Simulation summary

freestanding GaN thin film with (0001) orientation and 6 cation layers derived from the wurtzite structure (P63mc), 2×2 slab, Cl⁻ on the positive side and H⁺ on the negative side, each at a coverage of 1 per 35 Å² | r²SCAN+rVV10 (remark: not checked against measurements; unsure, as the film's gap is nearly or fully closed in r2SCAN+rVV10; without spin, though a triplet is lower in r2SCAN+rVV10; it may have no barrier to the lower form; sensitive to the arrangement of H; only metastable) | vacuum level of the positively polarized surface relative to the negatively polarized surface -0.91 eV
substrate-free Hf$_{0.5}$Zr$_{0.5}$O$_2$ film with a thickness of 5 cation layers, cut parallel to the (111) plane of the polar Pca21 crystal, polar axis along c, alternating Hf and Zr planes, 2 OH⁻ adsorbed on the positive surface and 2 H⁺ on the negative surface per 45 Å² cell | r²SCAN on r²SCAN+rVV10 geometries (remark: not checked against measurements; sensitive to the arrangement of H) | vacuum level of the positively polarized surface relative to the negatively polarized surface 0.05 eV
a free-standing (011) film of 8 cation layers cut from polar orthorhombic (Pca21) ZrO2, polar axis c, with 1 × (O replaced by N on the positive face and O replaced by F on the negative face) per 38 Å² cell | PBEsol on r²SCAN+rVV10 geometries (remark: not checked against measurements) | vacuum level of the positively polarized surface relative to the negatively polarized surface -0.21 eV
substrate-free HfO$_2$ film with a thickness of 6 cation layers, cut parallel to the (001) plane of the polar Pca21 crystal, 2 HF added per 26 Å² cell on each of the two surfaces, polar c axis, (+) and (−) faces those of the as-cut slab | LDA on r²SCAN+rVV10 geometries (remark: not checked against measurements; the film left that phase as it relaxed, and what it became depends on the search; sensitive to the arrangement of H) | vacuum level of the positively polarized surface relative to the negatively polarized surface 0.00 eV